crystal  case  method  remark  result
hexagonal GaN (10-10)/Zr3GeO8 (001)  -  r2SCAN+rVV10 with HSE06 band edges  -  hole barrier from GaN into Zr3GeO8 2.16 eV; electron barrier from Zr3GeO8 into GaN -0.35 eV
a-GeO2/Ge (100) interface, slab 2 of 3  -  r2SCAN+rVV10  an idealized interface; not checked against measurements  inverse areal capacitance of the interface with ions held fixed 2.4 m²/F; ΔEOT (frozen ions) 0.8 angstrom
crystalline W3TiC4 gate on a-HfSiO4  -  r2SCAN  a learned potential made the glass; this method failed its lab check  Φm,eff 4.650 eV
interface of Al0.375In0.625As with Ga0.5In0.5As on InP(001)  -  HSE06+SOC  -  electron barrier from Al0.375In0.625As into Ga0.5In0.5As -0.335 eV; hole barrier from Al0.375In0.625As into Ga0.5In0.5As -0.162 eV; theoretical band gap Eg of Al0.375In0.625As 1.149 eV; theoretical band gap Eg of Ga0.5In0.5As 0.652 eV
Nb3Te (100)/hexagonal GaN (11-20) interface  -  r2SCAN+rVV10  this method failed a lab check: work of separation  work of separation W_sep 2.95 J m⁻²
Sb2Se3 (100)/Ca3Ti2O7 (100)  -  r2SCAN+rVV10 with HSE06 band edges  -  hole barrier from Sb2Se3 into Ca3Ti2O7 0.37 eV; electron barrier from Ca3Ti2O7 into Sb2Se3 -2.32 eV
interface of ZnO with Zn0.875Mg0.125O on ZnO(0001)  -  HSE06+SOC  -  electron barrier from ZnO into Zn0.875Mg0.125O 0.167 eV; theoretical band gap Eg of ZnO 2.472 eV; theoretical band gap Eg of Zn0.875Mg0.125O 2.743 eV
largely disordered Ni3Zr on amorphous ZrO2 with 2 O/nm² between them  -  r2SCAN  a learned potential made the glass  separated-electrode WF 3.968 eV; work of adhesion Wad for rigid separation 3.928 J m⁻²
P-3m1 Co2AlSi2(0001) on Pnma Pt3Ge2(100)  -  r2SCAN+rVV10  -  work of separation W_sep 3.42 J m⁻²; closest atomic contact across the interface 2.35 angstrom; V_CPD 0.04 eV
BiGaO3 (100)/SiO2 (110) (I-42d) interface  -  r2SCAN+rVV10  -  closest atomic contact across the interface 1.62 angstrom
largely disordered Cd gate on a-ZrO2, with 4.5 O/nm² at the interface  -  r2SCAN with HSE06 band edges  a learned potential made the glass; doubtful  hole Schottky barrier 3.206 eV
CuAu(101) on LiYF4(112) (scheelite structure)  -  r2SCAN+rVV10 with HSE06 band edges  -  electron Schottky barrier 4.36 eV
monolayer antimonene on ZrSiS  -  r2SCAN+rVV10 with HSE06 band edges  this method failed a lab check: a barrier's change between two contacts, against spectra  electron Schottky barrier 1.244 eV; hole Schottky barrier 0.225 eV
interstitial Cl at the Si0.75Ge0.25/Si(001) interface  1.69×10¹⁴ per cm²  HSE06  the alloy is an ordered stand-in  ΔE (interstitial in Si bulk minus main interface site) 0.07 eV; interfacial interstitial energy relative to the main interface site 0.00 eV; interstitial energy in the Si0.75Ge0.25 interior with respect to the main interface site 0.00 eV
P-3m1 Ti2O(0001) on P-3m1 CaMg2As2(0001)  -  r2SCAN+rVV10 with HSE06 band edges  this method failed a lab check: a barrier's change between two metals on one substrate  electron Schottky barrier 0.43 eV; hole Schottky barrier 1.42 eV
a-SiO2/largely crystalline HfO2 stack with a dipole layer of 50% Al/50% Ho oxide, 10.9×10¹⁴ cations cm⁻²  -  r2SCAN with HSE06's opening  a learned potential made the glass; this method failed its lab check; 4f levels left out  theoretical energy gap of the slab 4.895 eV
PrMg (110)/GaAs (110) interface  -  r2SCAN+rVV10  this method failed a lab check: work of separation  work of separation W_sep 2.10 J m⁻²
AlN (11-20)/Ni (110) interface  -  r2SCAN+rVV10  this method missed its lab check  film's static dielectric constant along the surface normal 7.86
SrPd2 (100)/MnS (100) interface  -  r2SCAN+rVV10  this method failed a lab check: work of separation  work of separation W_sep 1.36 J m⁻²
monolayer WS2 stacked on monolayer ZrS2  -  r2SCAN+rVV10  -  binding energy per unit area 15.70 meV/Å²; interlayer distance 3.371 angstrom; interfacial dipole shift -0.057 eV
Im-3m Nb(110) on R-3m CuGaO2(01-12)  -  r2SCAN+rVV10 with HSE06 band edges  this method failed a lab check: a barrier's change between two metals on one substrate  electron Schottky barrier 0.85 eV; hole Schottky barrier 1.59 eV
Ti3Ge (101)/TaN (11-20) (P-6m2) interface  -  r2SCAN+rVV10  -  work of separation W_sep 4.60 J m⁻²; closest atomic contact across the interface 1.93 angstrom; V_CPD -0.66 eV
YPt3 deposited on 6H-SiC (0001)  -  r2SCAN with HSE06 band edges  this method failed its lab check  electron Schottky barrier 1.16 eV; hole Schottky barrier 1.75 eV
interface of AlP with Ga0.8125Al0.1875As on GaAs(001)  -  HSE06+SOC  -  electron barrier from AlP into Ga0.8125Al0.1875As 0.465 eV; hole barrier from AlP into Ga0.8125Al0.1875As -0.817 eV; theoretical band gap Eg of AlP 1.886 eV; theoretical band gap Eg of Ga0.8125Al0.1875As 1.534 eV